Formula  Symmetry  Case  Theory  Remark  Result
Si at the coincidence-site interface formed by Ir(111) and wurtzite-type AlN(000-1) with N termination  -  interfacial solute density of one atom per 0.77 nm², 4:3 surface cells in coincidence at 30°, AlN side strained by 1% and 1%  DFT-PBEsol  the same calculation in r2SCAN missed its lab check; an idealized interface, with no sites tried inside the AlN; the fracture surfaces are metastable  Rice-Wang ΔW_sep per solute, solute retained on the cleaved Ir surface (< 0 embrittling) -0.45 eV
substitutional C on an O site with added H near the amorphous SiO2/amorphous InGaZnO4 interface  -  2.5 Å into the a-InGaZnO4 from interface 2  DFT-HSE06  one site in one model; includes a wider rearrangement of the stack; an unsure charge correction; not checked against measurements  hydrogen binding energy (positive when bound, relative to the free atom) for a charge-conserving reaction at q = +4 1.53 eV; hydrogen binding energy (positive when bound, relative to the free atom) for a charge-conserving reaction at q = +2 2.39 eV; energy required to remove the H atom to a free atom, with the Fermi level at the CBM of amorphous InGaZnO4 3.14 eV
amorphous phase of In-Ga-Zn-O with 2:3:1 cation stoichiometry  -  O atom (neighbours Ga at 1.84 Å (which has 4 O), In at 2.06 Å (6 O), Zn at 2.07 Å (5 O)), defect-free melt-quenched model 5, after rearrangement to a lower-energy configuration, 1 eV broadening, energies calibrated against the measured peak of ZnO  r2SCAN with a full core hole  such values missed their lab check; a learned potential made the glass  oxygen K-edge XAS onset (0.25 Mb cross-section threshold) 531.83 eV; absorption-weighted mean photon energy ⟨E⟩ at the O K edge from 528 to 548 eV 538.76 eV; position of the 1st of 4 absorption peaks at the O K edge 534.1 eV; position of the 2nd of 4 oxygen K-edge absorption peaks 537.3 eV; energy of the 3rd of 4 absorption maxima at the oxygen K edge 544.6 eV; energy of the 4th of 4 peaks in the oxygen K-edge X-ray absorption spectrum 546.9 eV
amorphous In-Ga oxide (In:Ga = 3:1)  -  O atom (bonded to 3 In; 2.44 Å from the defect) at an O vacancy holding two H (charge +2; as one H on metal and a hydroxyl; the missing O was bonded to 3 In and 1 Ga; nearest metals Ga at 2.0 Å, In at 2.1 Å, In at 2.2 Å, In at 2.4 Å and In at 3.6 Å)  LAK on r2SCAN geometries  such values missed their lab check; a learned potential made the glass  C_Q(¹⁷O) 3.73 MHz
H-decorated V_Si near the Si2N2O/Si(001) interface  -  located in Si, interface 1 at a distance of 3.5 Å  HISS  one site in one model; not checked against measurements  hydrogen binding energy (positive when bound, relative to the free atom) for a charge-conserving reaction at q = -2 3.34 eV
gaseous Ru(CO)4(PH3)  -  name: tetracarbonyl(phosphine)ruthenium  G0W0@ωB97X-D3(BJ)//ωB97X-D3(BJ)  not checked against measurements  binding energy of occupied level 1, counted from the highest, with levels of like energy grouped 7.8 eV; binding energy of occupied level 2, counted from the highest, with levels of like energy grouped 8.0 eV; binding energy of occupied level 3, counted from the highest, with levels of like energy grouped 9.7 eV; binding energy of occupied level 4, counted from the highest, with levels of like energy grouped 10.0 eV; binding energy of occupied level 5, counted from the highest, with levels of like energy grouped 12.4 eV; binding energy of occupied level 6, counted from the highest, with levels of like energy grouped 14.0 eV
bixbyite In2O3  Ia-3  Na on In's site, charge 0, C2 symmetry, atom: the defect's Na, with 6 O as neighbours  DFT-r2SCAN  -  highest single-atom vibrational wavenumber with all other atoms frozen 319 cm⁻¹; second-highest vibrational wavenumber from the single-atom partial Hessian (all other atoms frozen) 298 cm⁻¹; single-atom vibrational frequency in the softest direction with all other atoms frozen 244 cm⁻¹
an intermediate of the gas-phase addition MoO2(acac)2 + NH3 → Mo(NH2O)(acac)2(OH)  -  singlet, whose only reacting bonds are the old H-N and the new N-O; acac: acetylacetonate  r2SCAN-D4//ωB97X-D3(BJ)  not checked against measurements  ΔH_298 with respect to the isolated reactants 268.7 kJ/mol